First-principles data

DFT-r2SCAN run on amorphous InGaZnO4 (cooled at 270 K/ps), H atom (neighbours Ga at 1.76 Å (which has 5 O), In at 2.02 Å (5 O); nearest O at 2.46 and 2.56 Å) at an O vacancy holding one H (charge -1; as H on metal; the missing O was bonded to 2 In and 1 Ga; nearest metals Zn at 1.5 Å, In at 1.9 Å, Zn at 2.1 Å, Zn at 2.6 Å and Ga at 3.0 Å) (remark: such values missed their lab check, which had only other elements; a learned potential made the glass; metals trap two of the electrons, and in HSE06 such forms are almost never as stable as charge +1; includes a lasting rearrangement of the glass) finished: quadrupole coupling C_Q of ²H = 0.060 MHz, field-gradient asymmetry η = 0.03